Formula  Case  Theory  Surface energy γ [J m-2]
hexagonal close-packed Rh(11$\bar{2}$0) slab  t$_{film}$ = 9.5 Å  DFT (PBE)  2.4